ordered Ta₀.₇₅Nb₀.₂₅P₂ (P1) by r²SCAN → average distance from Ta to its 11 nearest neighbors 2.758 Å
BiSc₃Se₄S₂ (P2₁/m) by r²SCAN → harmonic mean of the directional hole effective masses 0.710 mₑ, ΔE_mix vs. P21/m Sc₃BiS₆ and P21/m Sc₃BiSe₆ 9.729 meV per atom
HgCdBeS₃ (P3m1) by r²SCAN → electron band mass 0.16 mₑ
CaSe2O5 (C2/c), (001) surface, 5.4 Å film by HSE → mean distance to the closest neighbouring atom 1.758 Å, z_max − z_min of the slab's atomic positions 4.585 Å, min. internuclear distance 1.643 Å
Ca3IrAl3Si2, (10-10) film, about 12 Å thick (on the ordered crystal's own axes), with Ba for the outermost Ca by HSE → computed band gap 0.0 eV
Mn3Au4 (I4/mmm) by PBEsol+DMFT (remark: not the ground state) → largest screened d-shell local moment in the paramagnetic phase 3.823 μB, largest instantaneous d-shell moment m_inst 3.918 μB
Ti₂TaSr₃O₉ (P3̄m1) by HSE → average DOS within approximately ±0.4 eV of the Fermi level 0.178 states/eV per atom
Zn₄HgS₃Te₂ (Cm) by HSE → min. internuclear distance 2.340 Å
PdRh₂ (P3̄m1), neutral Pd vacancy defect, 27-atom cell by r²SCAN → average nearest-neighbor outward relaxation at the defect site -0.039 Å, largest displacement of a host atom 0.067 Å
BaNiO₃ (barium nickelate) (P6₃mc), Al at the Ni position, 1 in 6 by GGA-PBEsol (remark: doubtful: the moment doesn't fit the electron count, so bands are partly filled on this k-mesh) → total spin moment m_s of the cell 0.829 μB, maximum local spin moment 0.078 μB
Co₅V (Cmmm), (010) slab, 10.5 Å film by PBEsol+SOC (remark: doubtful) → total magnetic moment per atom 0.8 μB/atom
Sc₃Si₅ (P31m) by r²SCAN → unit-cell parameter a 6.302 Å, unit-cell edge length c 3.884 Å
ZnSnBaSb₂ (Cmc2₁) by DFT-LDA → E_f -0.4 eV/atom
Al₃Rh₂ (P3̄m1) by GGA-PBEsol → cell volume per atom 15 Å³ per atom
NbTaS₅ (C2) by DFT-LDA (remark: doubtful: it includes the strain energy of another functional's geometry) → ΔE_mix vs. C2/c Ta₂S₅ and C2/c Nb₂S₅ -1.280 meV per atom
AuNb₈ (I4/mmm), (100) slab, 19.3 Å film by r²SCAN+SOC → WF 3.8 eV
Ni₇Co₂FeMn₂ (P4mm), Li at the Mn position (next to 12 Ni), 1 in 8 by GGA-PBEsol → average DOS within approximately ±0.4 eV of the Fermi level 1.165 states/eV per atom, spin polarization ratio near the Fermi energy 2.23 %, total spin moment m_s of the cell 55.46 μB, maximum local spin moment 3.040 μB
hexagonal dichromium nitride, (101̄0) slab, 16.3 Å film by HSE → average DOS within approximately ±0.2 eV of the Fermi level 0.482 states/eV per atom
Cs₄Cu₂SbBi (Amm2), Zn at the Cu position, 1 in 8 by GGA-PBEsol (remark: doubtful: the moment doesn't fit the electron count, so bands are partly filled on this k-mesh) → total spin moment m_s of the cell 0.750 μB, maximum local spin moment 0.063 μB
BiSb₁₁Te₁₂ (Pm), close pair by MS-B86bl (remark: doubtful: it includes the strain energy of another functional's geometry) → pair binding energy (negative = bound) 0.003 eV
CsK2Br3 (Immm) by PET-OMat-S (machine-learned potential) (remark: without LO-TO splitting) → highest-frequency Γ mode without LO–TO splitting 108 cm-1
GaCu₂PtSc₄ (R3̄m), (101̄0) slab, 5.3 Å film by r²SCAN+SOC → average DOS within approximately ±0.2 eV of the Fermi level 0.778 states/eV per atom
Nb₂TaSi₂ (P4/mbm), (101) slab, 12.3 Å film by HSE (remark: doubtful: it includes the strain energy of another functional's geometry) → γ_surf 2.7 J/m^2
open-framework silicon (Si24), substitutional Ag impurity (site 1 of 3), 2.78% Ag by HSE12 (remark: doubtful: a hybrid seldom loses a moment, so this one has probably kept a false state from its start) → computed widest DOS gap near the Fermi level E_F 0.241 eV, computed energy of the lowest unoccupied state relative to the highest occupied state 0.000 eV, total spin moment m_s of the cell 0.000 μB, maximum local spin moment 0.002 μB; vs observed: undoped Si (open-framework Si24, Cmcm): band gap = 1.3 eV (quasidirect)